Simulation summary

At the PBEsol level, BaCoC2O6 [R-3m] (spins alternating (10-10) planes) shows a magnetic moment of 0.00 μB/atom. At the HSE06 level, CmO2 [#225] (-1% biaxial strain in the (111) plane) shows a magnetic moment of 2.00 μB/atom. According to LDA, the nickel lithium phosphide Ni5LiP [#123] (+1.5% uniaxial strain along [110]) has a magnetic moment of 0.00 μB/atom. At the HISS level, the nickel cobalt germanide NiCo6Ge [#187] (remark: doubtful: the run may have ended in a false, metastable or unconverged electronic or spin state) shows a magnetic moment of 1.40 μB/atom. At the r²SCAN+SOC level, Mo2VSe2Te4 [P3m1] shows a magnetic moment of 0.12 μB/atom. According to PBEsol, the calcium cobalt platinum silicide CaCoPtSi2 [#119] has a magnetic moment of 0.05 μB/atom. At the PBEsol level, MnIr2Al3 [P4/mmm] (-3.6% biaxial strain in the (110) plane, other dimensions held) shows a magnetic moment of 0.24 μB/atom. At the B3PW91 level, the chromium vanadium fluoride CrVF6 [#148] shows a magnetic moment of 0.62 μB/atom. According to BEEF-vdW, the zirconium titanium vanadium sulfide Zr2TiVS8 [#164] has a magnetic moment of 0.08 μB/atom. According to PBEsol, the cesium gadolinium oxide CsGdO2 [#194] (+3% biaxial strain in the (0001) plane) has a magnetic moment of 1.75 μB/atom. At the HSEsol level, the lanthanum chromium aluminum oxide LaCr2AlO6 [#146] (remark: not the ground state) shows a magnetic moment of 0.60 μB/atom. According to mBEEF, La2Co4GeSb3 [P-4m2] has a magnetic moment of 0.17 μB/atom. At the LDA+SOC level, intermetallic Y2FeAu [#123] (remark: doubtful) shows a magnetic moment of 0.00 μB/atom. At the PBEsol level, Co2PtNi9 [P4/mmm] shows a magnetic moment of 0.79 μB/atom. According to r2SCAN, intermetallic Co5Hg [#65] has a magnetic moment of 1.52 μB/atom. According to r²SCAN+rVV10, MnN2O2 [#164] has a magnetic moment of 0.60 μB/atom. At the vdW-DF2 level, CrBi3Se6S2 [C2/m] shows a magnetic moment of 0.15 μB/atom. At the PBEsol level, intermetallic CoAu5 [#123] (+1.5% biaxial strain in the (001) plane) shows a magnetic moment of 0.29 μB/atom. At the r2SCAN level, intermetallic Re3FeCo4 [#139] (remark: doubtful) shows a magnetic moment of 0.00 μB/atom. At the TASK level, the strontium ruthenium oxide SrRuO3 [#74] shows a magnetic moment of 0.40 μB/atom. Experiment gives SrRuO3 (orthorhombic perovskite, Pnma) a saturation moment per atom of 0.28 μB. According to PBEsol, CaFeIrGe2 [C2] (remark: doubtful: it relaxed to a cell whose proportions differ from the given one's by over 8%) has a magnetic moment of 0.13 μB/atom. At the MS0 level, the chromium gold silicide Cr2Au5Si [#55] (remark: not the ground state) shows a magnetic moment of 0.96 μB/atom. According to WC, the uranium platinum boride UPt4B [#191] has a magnetic moment of 0.35 μB/atom. At the r2SCAN level, the titanium vanadium chromium nitride TiVCr2N4 [#25] (remark: doubtful) shows a magnetic moment of 0.39 μB/atom.